Simulation summary

* LaPtPd₄ (space group No. 65): r2SCAN bulk elastic modulus 150 GPa
* Lu4PdPt3Si4 (space group C2): PET-MAD-S 1.6 (machine-learned potential) bulk elastic modulus 117 GPa
* Ti₆MoWFe₄ (space group No. 139): EAM (force field) bulk elastic modulus 156 GPa
* Sr₂MnPt₃Si₄ (space group No. 115): PET-OMat-S (machine-learned potential) bulk elastic modulus 92 GPa
* Sc4AgZn2Al (space group R-3m): PET-MAD-S 1.6 (machine-learned potential) bulk elastic modulus 74 GPa
* Fe₄Pt₅Ni₄ (space group No. 87): EAM (force field) bulk elastic modulus 194 GPa
* Ir₂MgAl (space group No. 123): r2SCAN bulk elastic modulus 206 GPa
* Co₄PtNi₂ (space group No. 160): EAM (force field) bulk elastic modulus 177 GPa
* CoCu₆ (space group No. 166): MEAM (force field) bulk elastic modulus 155 GPa
* GaGeSe (space group No. 166): PET-OMat-S+D3(BJ) (machine-learned potential) bulk elastic modulus 38 GPa
* Ba3La3YO9 (space group R3): SevenNet-l3i5 (machine-learned potential) bulk elastic modulus 89 GPa
* Mg₂Cd₂ZnS₅ (space group No. 44): PBEsol bulk elastic modulus 63 GPa
* K₄InBr₄Cl (space group No. 87): PET-OMAD-S (machine-learned potential) bulk elastic modulus 16 GPa
* Ru₃ZnSi₂ (space group No. 123): PET-MAD-S 1.6 (machine-learned potential) bulk elastic modulus 212 GPa
* Zr₃GaSe (space group No. 63): PBEsol bulk elastic modulus 118 GPa
* SrLaNSe (space group No. 29): PET-OMat-S (machine-learned potential) bulk elastic modulus 39 GPa